We ran HSE06 on Mo_In in In–Ga–Zn–O glass (14.3 at.% In, 14.3 at.% Ga, 14.3 at.% Zn and 57.1 at.% O) (site-averaged) (remark: this method failed its lab check; a learned potential made the glass; often metastable) and found that its (2+/1+) thermodynamic transition level above the valence band edge is 2.57 eV, its (2+/1+) thermodynamic transition level below the conduction band edge is 0.12 eV, its (1+/0) thermodynamic transition level above the valence band edge is 3.26 eV, its (1+/0) thermodynamic transition level below the conduction band edge is -0.57 eV, its (2+/0) thermodynamic transition level above the valence band edge is 2.91 eV and its (2+/0) thermodynamic transition level below the conduction band edge is -0.22 eV.
When a F substitutional on S (F_S) in wurtzite-stannite Cu2CdSnS4 (2a site at (0, 0.32, 0.9)) is calculated with HSE06, the (1+/1−) thermodynamic transition level above the valence band edge is 0.97 eV and the (1+/1−) thermodynamic transition level below the conduction band edge is 0.16 eV.
When Gd on La's site in La3CuGeSe7 (P63) is calculated with r2SCAN+rVV10 with HSE06 band edges (remark: 4f levels left out), the (1+/0) thermodynamic transition level above the valence band edge is 0.01 eV and the (1+/0) thermodynamic transition level below the conduction band edge is 2.13 eV.
When Mg on Al's site next to Sr on La's site in rhombohedral LaAlO3 (R-3c) is calculated with PBE0 (remark: a level of Mg_Al–Sr_La may be missing), the (0/2−) thermodynamic transition level above the valence band edge is 0.93 eV.